Calculated properties

Compound	Space group	Case	Theory	Remark	Result
AlH2Cp adsorbed on Al/Ir-terminated IrAl(110)	-	-	r²SCAN+rVV10//rev-vdW-DF2	the same calculation in rev-vdW-DF2 missed its lab check on binding energies; a bond is so stretched that an adsorbate may be little more than its pieces	harmonic ΔG_ads at 200 °C, 10 Pa -3.20 eV; harmonic ΔG_ads at 300 °C, 10 Pa -2.89 eV; harmonic ΔG_ads at 400 °C, 10 Pa -2.58 eV
reaction MoF* + H* → Mo* + HF* on Si-terminated tetragonal MoSi2(112)	-	-	harmonic transition-state theory on RPBE//rev-vdW-DF2	the saddle is only one stage's, and another may be higher; DFT didn't follow the whole path	base-10 logarithm of the per-site forward rate constant in s⁻¹ at 200 °C and unit coverages -8.4; base-10 logarithm of the per-site forward rate constant in s⁻¹ at 300 °C and unit coverages -4.5; base-10 logarithm of the per-site forward rate constant in s⁻¹ at 400 °C and unit coverages -1.8; log10 of the reverse rate constant in s⁻¹ at 300 °C, per site at unit coverages 12.4
Ta2N	P-3m1	randomly placed O atoms on N sites, 3.0 per 100 lattice sites, or 9% of the N sites	PBEsol	-	r.m.s. atomic displacement √⟨u²⟩ relative to the lattice sites 0.04 angstrom; largest principal strain against the perfect crystal at equal volume (in any cell, uncertain by up to 2 points) 0.8 %
SiC (polytype 3C, space group F-43m, dopant In, Si-site dopant occupancy 3.7%, concentration 1.8×10²¹ cm⁻³)	-	periodic dopants in charge state q = 0, undoped lattice parameters from r2SCAN, w/o SOC	r2SCAN	not checked against measurements; its carriers are neither clearly free nor bound; the valence band edge is ill-defined	ΔE on doping, lowest split VBM level (minority spin) -0.276 eV; share of the valence-band-edge spectral weight in its lowest-energy split component (minority spin) 53 %; doping-induced shift of the second-lowest level of the split valence band edge (minority spin) 0.469 eV; minority-spin spectral weight of the second-lowest level of the split valence band edge 42 %
bare Cu(111)	-	reaction Ru(EtCp)2 → C14H17Ru* + H* (by C-H scission; Ru(EtCp)2 = bis(ethylcyclopentadienyl)ruthenium) at a full inhibitor layer of pivalic acid (bound by tBuCOOH → C5H9O2* + ½ H2; 3.4 per nm²), 1.48 nm² cell	rev-vdW-DF2//r²SCAN+rVV10	not checked against measurements; the inhibitors move aside, over an unknown barrier	reaction energy from the separated reactants to the adsorbed products 1.79 eV
CuAl2	#140	copper-on-aluminum-site plus aluminum monovacancy pair	r2SCAN	not checked against measurements; a lower path may exist	migration volume along c -1.1 Å3; Vineyard prefactor of the jump rate, c-axis hop 42 THz; modulus of the saddle-point imaginary phonon frequency for c-axis migration 3.5 THz
the gas-phase ligand exchange Ru(acac)2(CO)2 + Si2H6 → RuH(acac)(CO)2 + CH3C(O)CHC(CH3)OSiH2SiH3	-	acac: acetylacetonate	r²SCAN-D4//ωB97X-D3(BJ)	not checked against measurements	298 K reaction enthalpy 40.3 kJ mol⁻¹
reaction Rh(acac)(CO)2* → Rh(acac)(CO)* + CO* on Rh(111) precovered with 3.8 NH per nm²	-	1.57 nm² cell, acac: acetylacetonate	harmonic transition-state theory on rev-vdW-DF2	this method missed its lab check on clean surfaces' barriers; may be too fast, as any rise to the separated fragments isn't counted	log10(k_f/s⁻¹) at 200 °C 9.0; log10(k_f/s⁻¹) at 300 °C 9.8; log10(k_f/s⁻¹) at 400 °C 10.3; base-10 logarithm of the reaction probability per incident gas molecule at 300 °C, if not blocked by the layer 0.0
Ru(chd)(CO)2 adsorbed on Ru/Si-terminated CsCl-type RuSi(110)	-	chd: 1,3-cyclohexadiene	RPBE//rev-vdW-DF2	the same calculation in rev-vdW-DF2 missed its lab check	formation energy (reference phases: Ru(s), CH4(g), H2O(g), H2(g)) 10.69 eV
decomposition of adsorbed Mo(C6H6)(NH3) to adsorbed Mo(NH3) and C6H6 over the Mo/N-terminated (001) surface of β-Mo2N	-	-	rev-vdW-DF2	-	Mo-C bond length in the transition state (breaking bond) 3.21 angstrom; magnitude of the TS imaginary frequency with the slab atoms held fixed 18 cm-1; net Bader charge of the adsorbate at the transition state -0.49 e; ZPE difference between transition state and initial state 0.03 eV
Pca2₁ Hf0.5Zr0.5O2 with 3.12% Ba on cation sites, compensated by vacancies on 1.56% of O sites	-	(111) layer strained biaxially by +3%, random alloy modelled by a single Zr16Hf15BaO63 SQS, no domain walls, long axis as 1 and polarization direction as 3, fluorite taken as the nonpolar reference	r2SCAN	not checked against measurements; functionals disagree widely	piezoelectric constant e33 -2.80 C/m²
amorphous SiO2 surface with an OH density of 4.1 nm⁻²	-	reaction O-H* + MoCl5 → O-MoCl4* + HCl at a full inhibitor layer of tris(dimethylamino)(methyl)silane (bound by SiMe(NMe2)3 + H* → SiC5H15N2* + C2H7N; 1.4 per nm²), 1.45 nm² slab cell, gas phase at 10 Pa	transition-state theory on optB88-vdW//r²SCAN+rVV10	not checked against measurements; from a constrained structure, not a true saddle; one patch of a glass that a learned potential made; the adsorbed precursor is ionized, so this holds only at about one per cell; the slab has a lower form; with estimated vibrations	E_a(from adsorbed state, 400 °C) in the Arrhenius rate law 0.59 eV; log k (base 10, k in s⁻¹) for the surface reaction from the adsorbed state at 400 °C 7.8
amorphous InGaZnO4	-	O atom (bonded to 1 In, 2 Ga and 1 Zn; 2.91 Å from the defect) at an O vacancy (charge +2; the missing O was bonded to 2 In and 1 Ga; nearest metals Ga at 2.4 Å, In at 2.5 Å, In at 2.5 Å, Ga at 3.0 Å and Zn at 3.1 Å)	HSE06 on r²SCAN geometries	such values missed their lab check; a learned potential made the glass	¹⁷O quadrupolar coupling constant C_Q 2.73 MHz
isolated system of one neutral zinc atom and one neutral mercury atom	-	lowest state found, E(AB) − E(A) − E(B)	scalar-relativistic Hartree-Fock	not checked against measurements	interaction energy at a separation of 0.35 Å 8358.5 eV; interaction energy at a separation of 0.4 Å 5718.8 eV; interaction energy at a separation of 0.45 Å 4042.9 eV; interaction energy at a separation of 0.5 Å 2907.6 eV; interaction energy at a separation of 0.6 Å 1529.0 eV; interaction energy at a separation of 0.7 Å 850.7 eV
anatase-phase TiO2 in which tin replaces 4 of the titanium atoms in 8 formula units	-	one SQS supercell relaxed to zero stress, P2221 symmetry	r²SCAN+rVV10	not checked against measurements	average bond length at the Sn sites 2.042 angstrom; minimum bond length around Sn 1.996 angstrom; effective coordination number of Sn 5.9; Δr_max(Sn) from the ideal site 0.07 angstrom; average bond length at the Ti sites 1.963 angstrom; minimum bond length around Ti 1.933 angstrom
amorphous Si3N4 slab bearing 4.3 NH2 and 4.3 NH per square nanometer of surface	-	etch step (*N)2SiF2 + H2O(g) → (*N)SiF2(OH) + *NH (H2O breaking the Si-N back bond; once the site has reacted with 1 HF), central Si with r(Si–F) = 1.59, 1.60 Å and r(Si–N) = 1.72, 1.73 Å before reaction, scissile bond 1.72 Å, A_cell = 1.16 nm²	HSE06-D3(BJ)//r²SCAN+rVV10	not checked against measurements; its edge-sharing tetrahedra may be unusually reactive; one patch of a glass that a learned potential made; one site of one small amorphous model; the surface is metastable, as it has a lower form	E_rxn (product minus isolated reactants) -0.40 eV